{"formula": "N3Sc2Ti", "sg": "I4/mmm", "xc": "isotropic Eliashberg theory in r2SCAN", "isotropic Migdal–Eliashberg critical temperature [K]": 1.3}
{"formula": "AsTe", "sg": "Fm-3m", "xc": "isotropic Eliashberg theory in PBEsol", "isotropic Migdal–Eliashberg critical temperature [K]": 6.3}
{"formula": "Ag2PPd6", "sg": "Fm-3m", "xc": "isotropic Eliashberg theory in r2SCAN", "isotropic Migdal–Eliashberg critical temperature [K]": 0.0}
{"formula": "In2N3Ti5", "sg": "R-3m", "xc": "isotropic Eliashberg theory in r2SCAN", "isotropic Migdal–Eliashberg critical temperature [K]": 3.1}
{"formula": "AlCaPdSi2", "sg": "I-4m2", "xc": "isotropic Eliashberg theory in r2SCAN", "isotropic Migdal–Eliashberg critical temperature [K]": 0.0}
{"formula": "Ta2Te", "sg": "P4/nmm", "xc": "isotropic Eliashberg theory in r2SCAN", "isotropic Migdal–Eliashberg critical temperature [K]": 11.1}
{"formula": "N3Zr4", "sg": "C2/m", "xc": "isotropic Eliashberg theory in r2SCAN", "isotropic Migdal–Eliashberg critical temperature [K]": 1.1}
{"formula": "V3Mo3Si2", "sg": "R32", "xc": "isotropic Eliashberg theory in PBEsol", "isotropic Migdal–Eliashberg critical temperature [K]": 0.1}
{"formula": "Ga2Ni3Sr", "sg": "Cmmm", "case": "spin-orbit: if heavy", "xc": "isotropic Eliashberg theory in r2SCAN", "isotropic Migdal–Eliashberg critical temperature [K]": 0.6}
{"formula": "S4SiY5", "sg": "I4/m", "xc": "isotropic Eliashberg theory in r2SCAN", "isotropic Migdal–Eliashberg critical temperature [K]": 0.1}
{"formula": "AlC4Ti3", "sg": "Pm-3m", "xc": "isotropic Eliashberg theory in PBEsol", "isotropic Migdal–Eliashberg critical temperature [K]": 0.6}
{"formula": "CoGa3", "sg": "P42/mnm", "xc": "isotropic Eliashberg theory in r2SCAN", "isotropic Migdal–Eliashberg critical temperature [K]": 0.3}
{"formula": "In2Mg5", "sg": "Ibam", "xc": "isotropic Eliashberg theory in r2SCAN", "isotropic Migdal–Eliashberg critical temperature [K]": 0.1}
{"formula": "B2 NiAl", "sg": "Pm-3m", "xc": "isotropic Eliashberg theory in r2SCAN", "isotropic Migdal–Eliashberg critical temperature [K]": 0.0}
{"formula": "N4OTi5", "sg": "I4/m", "case": "spin-orbit: if heavy", "xc": "isotropic Eliashberg theory in r2SCAN", "isotropic Migdal–Eliashberg critical temperature [K]": 10.6}
{"formula": "Ag7Ga3Li2", "sg": "I4/mmm", "xc": "isotropic Eliashberg theory in PBEsol", "isotropic Migdal–Eliashberg critical temperature [K]": 0.4}